K2InGaTe4 (C2) was studied in AM05 (remark: doubtful: it includes the strain energy of another functional's geometry), where its energy per atom referenced to the I-4-ordered phase with 100% unlike pairs equals -4.784 meV per atom.
KGaGeO4 (C2) was studied in PBEsol, where its energy per atom referenced to the I-4-ordered phase with 100% unlike pairs equals 25.36 meV per atom.
Within SCAN, LiBGeS4 (C2) (remark: doubtful: it includes the strain energy of another functional's geometry) is found to have an energy per atom referenced to the I-4-ordered phase with 100% unlike pairs of 144.6 meV per atom.
Within HSE06, KNaCdSnS4 (I-4) (I-4-type order, 33% pairs of dissimilar atoms) (remark: doubtful: it includes the strain energy of another functional's geometry) is found to have an energy per atom referenced to the I-4-ordered phase with 100% unlike pairs of 122.7 meV per atom.
Within PBEsol, CaAgAsS4 (I-4) (I-4-type order, 78% pairs of dissimilar atoms) (remark: doubtful: the cells may differ in a second way, such as a distortion that only some of them made, so their differences needn't come from the stated change) is found to have an energy per atom referenced to the I-4-ordered phase with 100% unlike pairs of -14.07 meV per atom.